First-principles data

GGA-PBEsol gives Cs2K2OI2 in I4/mmm a ΔH_f of -1.48 eV atom⁻¹.
GGA-PBEsol predicts that CsSbCl6 (cesium hexachloroantimonate(V)) in R-3 ((0001) biaxial strain, ε = +2.4%) has a lowest zone-centre optic mode frequency (negative when imaginary) of 27.18 cm⁻¹, an average ε_∞ of 3.010, a polarization-averaged long-wavelength refractive index of 1.735 and an optical birefringence (extraordinary minus ordinary) of 0.050.
GGA-PBEsol gives KLaSeTe in R3m a bulk elastic modulus of 30 GPa.
r2SCAN-L gives β-WB in Cmcm (+1.2% uniaxial strain along [010]) a density of states N(E) averaged over approximately E_F ± 0.2 eV of 0.408 states/eV per atom, an average v_F of 6.532 10⁵ m/s, an energy difference ΔE with respect to the unstrained lattice of 1.440 meV/atom and a tension-positive uniaxial stress of 3.808 GPa.